Simulation summary

surface-bound HCO on silicon-terminated NiSi2(111) by r²SCAN+rVV10//rev-vdW-DF2 (remark: the same calculation in rev-vdW-DF2 missed its lab check) -> formation energy w.r.t. CH4(g) + H2O(g) + H2(g) 1.90 eV
CHCCHCHCHO/Mo(110) by r²SCAN+rVV10//rev-vdW-DF2 (remark: the same calculation in rev-vdW-DF2 missed its lab check) -> E_ads (negative if bound) -6.79 eV, formation energy w.r.t. CH4(g) + H2O(g) + H2(g) 3.34 eV
the aqueous equilibrium [Mg(H2O)6]²⁺ + HPO4²⁻ ⇌ [Mg(HPO4)(H2O)5] + H2O, ligand, in any protonation state: phosphate by r²SCAN-D4/SMD//B3LYP-D4 with 12 explicit outer waters (remark: the same calculation in ωB97M-V/SMD missed its lab check; the method's mean absolute error on like measurements is 1.9 log units) -> base-10 logarithm of the binding constant K at 25 °C 3.6
O vacancy in a-InGaZnO4 (quench rate 270 K/ps), 168-atom sample no. 5 by HSE06 (relaxed in HSE06) (remark: a learned potential made the glass; not checked against measurements; the RPA puts such levels lower in energy; corrected for the glass's own relaxation) -> (+2/0) charge transition level below the conduction band minimum, between the most stable site of each charge state 0.25 eV